| Formula | Case | Method | Remark | Result |
|---|---|---|---|---|
| interstitial O near the a-La2O3/a-SiO2 interface | 1.8 Å inside a-La2O3 from interface 1, La coordination number 4 (q = +2) and 4 (q = -2) | HISS | one site in one model; the defect moves or rebonds away from this site; not converged with the cell's size; its depth differs with its charge; the same calculation in HSE06 missed its lab check | U_eff (q = +1) -1.14 eV |
| Si3H8_ad → SiH3SiH2_ad + SiH3_ad on I-precovered Mo3Si(110) (Si-term., 5.9 I_ad/nm²) | 1.35 nm² surface supercell | harmonic transition-state theory on r²SCAN+rVV10//rev-vdW-DF2 | the same calculation in rev-vdW-DF2 missed its lab check on clean surfaces' barriers; the layer rearranges into a higher form than its reference, and a lower one may exist; no saddle, and the path may rise further | log10(sr) at 300 °C, with sr the reactive sticking coefficient without blocking by the layer -18.2 |
| monoclinic Ga2O3 | pair made of a Ga vacancy defect and a Ca substitutional on Ga, Ga sites: CN = 4 to O, d_avg = 1.84 Å, and CN = 4 to O, d_avg = 1.84 Å, M = 3 μB (q = +3), 4 μB (q = +2) | DD-r²SCAN | it has rearranged away from the named sites; the same atoms are lower as another defect; the spin is unsure; one charge is never the lowest (negative U) | ΔQ in the one-dimensional configuration coordinate diagram (+3/+2) 4.48 amu^½ Å; maximum displacement of any atom between the q = +3 and q = +2 geometries 0.70 Å |
| Ge–Ge bond cleavage in GeH2(OH)-GeH3 (Ge cluster model) by H2O, assisted by H3PO4, in aqueous solution | direct mechanism with no adduct intermediate, 3 additional explicit waters, etchant concentration 1 mol/L | r²SCAN-D4/SMD//B3LYP-D4 | this method missed its lab check | G(reactant complex) − G(separated reactants) at 25 °C 8.7 kJ mol⁻¹; G(TS1) − G(separated reactants) for Ge–O formation, Ge–Ge cleavage and H transfer at 25 °C 145.4 kJ mol⁻¹; relative free energy of the post-cleavage intermediate carrying a new group on its center (25 °C, sum of isolated reactants set to zero) 121.3 kJ mol⁻¹; Gibbs free energy change from the isolated reactants to the second transition state (hydrogen transfer) at 25 °C 122.1 kJ mol⁻¹; G_rel of the product complex (25 °C, reference: infinitely separated reactants) 13.7 kJ mol⁻¹ |